Calculated properties

PBE+D3(BJ) predicts that orthorhombic Bi2Se3(100) (5.8 Å thick) has an E_vac − E_CBM of 4.48 eV.
DFT-LDA gives a two-dimensional (2D) nanosheet of rhombohedral GeSb2S2Te2 [R3m, No. 160] (1-layer-thick film) (remark: doubtful) an E_vac − E_CBM of 4.49 eV.